Computed values

According to GGA-PBEsol, YIn3Sc4Te4 in #107 (remark: doubtful: the cell and its end members may not have kept one structure) has an YScTe–InScTe mixing energy (P4/nmm endmembers as reference) of 57.92 meV/atom.